| Compound | Space group | Theory | Result |
|---|---|---|---|
| Zr3Hf3Sc | P6_3/m | r2SCAN | computed band gap 0.00 eV |
| C6H12ClNO2 | P2_1 | r2SCAN+rVV10 | computed band gap 5.46 eV |
| Pd2LaP2 | I4/mmm | r2SCAN | elastic constant (C11) 197 GPa; elastic constant (C12) 82.7 GPa; elastic constant (C13) 106 GPa; elastic constant (C33) 206 GPa; elastic constant (C44) 74.7 GPa; elastic constant (C66) 43.7 GPa |
| Mn3Zn2O8 | P6_3mc | r2SCAN+U | other spins edge below the valence band top 0.16 eV; other spins edge above the conduction band bottom 0.75 eV |
| Sn2RhNi | Pnnm | r2SCAN | electrons per atom (filled shells, Sn 5p) 2.5; band centre from the Fermi level (filled shells, Sn 5p) -3.24 eV |
| MgNiRh2N | P4/mmm | r2SCAN | formation energy -0.21 eV/atom |
| CoTi6P2 | P-62m | r2SCAN | computed band gap 0.00 eV |
| Pu2OCl3 | C2/m | HSE06 | computed band gap 0.13 eV |
| C4H9N | P21/c | HSE06 | computed band gap 5.63 eV |
| Pr3Rb3P4S16 | P-1 | r2SCAN+rVV10 | bulk modulus 20 GPa |
| K2CaCu2Br6 | C2/m | HSE06 | computed band gap 3.66 eV |
| GaHfPt2 | Fm-3m | r2SCAN | plasma frequency 6.22 eV; rms Fermi velocity 7.20 ×10⁵ m/s; resistivity times mean free path 9.37 ×10⁻¹⁶ Ω m² |